First-principles data

We ran r²SCAN on CuMgP2O7 (C2) and found that its electron effective mass m* is 20.00 m_0.

We ran r²SCAN on scheelite-type RbOsO4 and found that its electron effective mass m* is 5.90 m_0.

When Na2YInBr6 (R3, #146) is calculated with r2SCAN+rVV10, the electron effective mass m* is 2.60 m_0.

When PdRhF6 (R-3, #148) is calculated with r²SCAN, the electron effective mass m* is 8.10 m_0.

When Li2Fe3VO8 (R-3m) is calculated with r2SCAN+U, the electron effective mass m* is 8.10 m_0.

We ran r²SCAN on LaAsS (Pnma, #62) and found that its electron effective mass m* is 0.28 m_0.

When RbGeAs (R3m) is calculated with r2SCAN+rVV10, the electron effective mass m* is 0.14 m_0.

We ran r²SCAN on CaEuNCl (R3m, #160) and found that its electron effective mass m* is 0.79 m_0.

When HgAs2O6 (P-31m) is calculated with r²SCAN, the electron effective mass m* is 0.23 m_0.

We ran r2SCAN+rVV10 on Tl2BiGaO4 (Pmn2_1, #31) and found that its electron effective mass m* is 0.62 m_0.

We ran r2SCAN+rVV10 on Ba2CuO2I (P2_1/m, #11) and found that its electron effective mass m* is 1.20 m_0.

We ran r2SCAN+rVV10 on C2H5N2Cl (Cmc2_1, #36) and found that its electron effective mass m* is 2.90 m_0.

We ran r²SCAN on RbZn2(HPO4)(PO4) (P-1) and found that its electron effective mass m* is 0.53 m_0.

We ran r²SCAN on YMg2Ti3S8 (R-3m) and found that its electron effective mass m* is 2.10 m_0.

We ran r²SCAN on ScIrZn4 (F-43m, #216) and found that its electron effective mass m* is 1.30 m_0.

We ran r2SCAN+rVV10 on LiBaTmCl6 (P-31c, #163) and found that its electron effective mass m* is 2.80 m_0.

When CdZnCo2F8 (Cmmm) is calculated with r2SCAN+U, the electron effective mass m* is 0.50 m_0.

We ran r2SCAN+rVV10 on RbCaYBr6 (P-31c, #163) and found that its electron effective mass m* is 8.10 m_0.

We ran r²SCAN on NaRhF4 (P2_1/c, #14) and found that its electron effective mass m* is 3.00 m_0.

We ran r²SCAN on Ba4Cu2Sc2O9 (Fmmm, #69) and found that its electron effective mass m* is 8.00 m_0.

We ran r2SCAN+rVV10 on HfP2S6 (R3) and found that its electron effective mass m* is 1.70 m_0.

When Rb2Zn3(P2O7)2 (P2_1, #4) is calculated with r²SCAN, the electron effective mass m* is 0.52 m_0.

When TlH5P2O8 (C2/c, #15) is calculated with r²SCAN, the electron effective mass m* is 1.20 m_0.

We ran r2SCAN+rVV10 on AgScSnTe3 (P21/m) and found that its electron effective mass m* is 0.44 m_0.

When Ca2ZnBi2 (Cmc2_1, #36) is calculated with r2SCAN+rVV10, the electron effective mass m* is 0.29 m_0.

When Lu2Mo3O12 (lutetium molybdate) (C2/c, #15) is calculated with r²SCAN, the electron effective mass m* is 3.70 m_0.

When MgMnO2 (Fd-3m, #227) is calculated with r2SCAN+U, the electron effective mass m* is 0.35 m_0.

We ran r2SCAN+rVV10 on C13H5F5O2 (P2_1, #4) and found that its electron effective mass m* is 16.00 m_0.

We ran r2SCAN+rVV10 on C14H14BrN (P-1, #2) and found that its electron effective mass m* is 3.30 m_0.

When SrZr(PO4)2 (C2/m) is calculated with r²SCAN, the electron effective mass m* is 2.40 m_0.

We ran r2SCAN+rVV10 on TlAcOBr2 (P4/nmm, #129) and found that its electron effective mass m* is 0.40 m_0.

When Sr2NI (strontium nitride iodide) (R-3m, #166) is calculated with r2SCAN+rVV10, the electron effective mass m* is 0.51 m_0.